Within DFT-r2SCAN, RuPt3Al4 (P4/mmm) is found to have a D_calc of 11.76 g/cc, an average distance from each atom to its closest neighbor of 2.625 Å, a lattice parameter a of 4.106 Å, a cell length c of 6.655 Å and an average Pt-site bond length (8 nearest neighbors) of 2.655 Å.

Mo3NbSSe7 (Pm, No. 6) was studied in rev-vdW-DF2, where its volume equals 20.5 Å³ per atom.

Within DFT-PBEsol, Bi2Rb (Fd-3m, No. 227) (remark: doubtful) is found to have an enthalpy of formation of -0.37 eV/atom.

Hf3Ca4O10 (I4/mmm, No. 139) was studied in DFT-r2SCAN, where its volume equals 13.7 Å³ per atom.

Within DFT-PBEsol, gamma-Cu3Sn (Fm-3m) (at 4 GPa) is found to have a near-Fermi-level density of states (DOS, window half-width ≈ 0.2 eV) of 0.205 states/eV per atom and a ⟨vF⟩ of 12.60 10⁵ m/s.

Within rev-vdW-DF2, Au2Nb (P6/mmm, No. 191) (-1.5% biaxial strain in the (11-20) plane) (remark: doubtful) is found to have a ⟨vF⟩ of 5.658 10⁵ m/s.

Within r²SCAN+rVV10, Al2InVCa2S8 (P-42m, No. 111) is found to have an enthalpy of formation of -1.52 eV/atom.

Mn2Ge (P63/mmc, No. 194) (spins alternating (11-20) planes) was studied in PBEsol+SOC, where its magnetic moment equals 0.00 Bohr magnetons per atom.